Computed values

| compound | symmetry | functional | result | experiment |
|---|---|---|---|---|
| Na2CdSiS4 | I-4 | HSEsol | volume 24 Å³ per atom | - |
| CuSbF6 | R-3, no. 148 | HSE | calculated least direct gap 0.79 eV | - |
| Li2NbSe2Br | R-3m, no. 166 | HSE06+D3 | calculated band gap 1.4 eV | - |
| Sr3Pd4Pt2Zn6 | I4/mmm | r²SCAN+rVV10 | volume 19 Å³ per atom | - |
| Mg3SeO6 | R3, no. 146 | r²SCAN | calculated band gap 3.4 eV | - |
| Ta2Nb3As2P3 | P6_3/mmc, no. 194 | r²SCAN | bulk modulus 189 GPa | - |
| WSeS | R3m | vdW-DF-cx | formation energy -0.7 eV per atom | - |
| Gd2S3 | Pnma | HSE | calculated least direct gap 1.35 eV; density 6.13 g/cm³ | density 6.15 g/cm³ (orthorhombic) |